Computed values

[SevenNet-0 (machine-learned potential)] Al5N3As2 [#5]: wavenumber of the lowest-lying optical phonon at the Brillouin zone centre (negative if imaginary) = 126.1 1/cm
[DFT-r2SCAN] Ti4Al3 [P6/mmm]: N(E) within ~0.2 eV of E_F = 0.532 states/eV per atom
[rVV10] Ne [#225], under 4.5 GPa (remark: doubtful: two programs disagree under rVV10): volume = 13 Å3/atom
[DSH] NbAlO4 [#18], -1% (100) biaxial strain: theoretical minimum vertical band gap = 4.845 eV
[DFT-r2SCAN] Cs2CdSbH [P21/m]: volume = 39 Å3/atom
[PET-MAD-S 1.6 (machine-learned potential)] Cu5Lu [#216] (remark: without LO-TO splitting): top zone-centre optical mode = 320 1/cm
[GW (G₀W₀@PBEsol)] Sr3BaO8 [#25]: theoretical band gap E_g = 4.8 eV
[MS-B86bl] Na2IrF6 [P-31m]: max. atomic spin moment m_s = 0.747 Bohr magnetons
[DFT (LDA)] OsO4 [#121]: theoretical minimum vertical band gap = 3.562 eV
[r2SCAN+D3(BJ)] TeSeO4 [#2]: conduction-band effective mass = 1.57 mₑ
[DFT-PBEsol] NiAs-type SnPt: bulk modulus B = 148 GPa
[DFT-r2SCAN] Zn5CaSe6 [#12]: density = 5.680 g/cm³, mean distance to the closest neighbouring atom = 2.561 Å, lattice parameter a = 6.681 Å, lattice constant b = 11.60 Å, c lattice constant = 6.685 Å, β (conventional cell) = 108.4 degrees